Calculated properties

r2SCAN+rVV10 gives K₂GeH₆ (Fm3̄m) a net moment of 0.00 μB/atom. DFT-r2SCAN gives LiSrTl₄ (Cmcm) a root-mean-square Fermi velocity of 7.28 10⁵ m/s, a plasma frequency along a of 5.31 eV, a plasma frequency along b of 4.32 eV and a plasma frequency along c of 3.80 eV. DFT-r2SCAN predicts that Ca₂Rh₁₂Sb₇ (P6̄) has a mean ε2 of the transitions between bands from 800 to 2500 nm of 34.7, a mean absorption of a small sphere in water from 700 to 1350 nm of 4.9 μm² per μm³ and a mean absorption of a small sphere in water from 400 to 700 nm of 17.5 μm² per μm³. r2SCAN+rVV10 predicts that AgZn₂GaS₄ (I4̄) has a shear modulus of 27 GPa and a Young's modulus of 73 GPa.